CsTiO(OH)3 (space group R-3m, No. 166), (10-11)-oriented surface by DFT (r2SCAN) → surface energy 0.22 J/m2
La3InO6 (space group Cmc2_1, No. 36), (110)-oriented surface by DFT (r2SCAN) → surface energy 0.80 J/m2